First-principles data

(100) Y₄SiSe₃ surface in I4/mmm, t_film = 11.4 Å
functional: PBEsol
specific surface energy: 0.68 J/m²

TiPd4Al3 in R-3m, (11-20) surface, 8.7 Å film
functional: r²SCAN+SOC
vacuum work function: 4.59 eV